With rev-vdW-DF2, we obtain for NH3 adsorbed on Ru(0001) precovered with 2.9 CH2CHCH2 per nm² (1.02 nm² cell) a net Bader charge on the adsorbate of 0.12 e, a work function change on adsorption of -0.38 eV and a highest harmonic wavenumber of the adsorbate of 3449 cm-1.
Calculations on CH3O(ads) on Rh(211) with an initial EtCp coverage of 1.7 per nm² (1.78 nm² cell) with rev-vdW-DF2 yield a net Bader charge on the adsorbate of -0.45 e, a work function change on adsorption of -0.03 eV and a highest harmonic wavenumber of the adsorbate of 2956 cm-1.